DFT results

Task: estimate the rev-vdW-DF2 result for an adatom of O on free-standing monolayer WSe2 (2H) under 2% biaxial compression.
Answer: most stable charge with Fermi level in mid gap 0.00 e